[PBEsol] gold indium antimonide (Au4In2Sb) [No. 166], (11-20) slab, 7.2 Å film: mean NN distance = 2.701 Å, geometric slab thickness excluding atomic radii = 6.007 Å, smallest interatomic separation = 2.679 Å
[r²SCAN+SOC] lanthanum bismuth sulfide (La3BiS2) [No. 164], (11-20) slab, 4.3 Å film: vacuum work function = 2.59 eV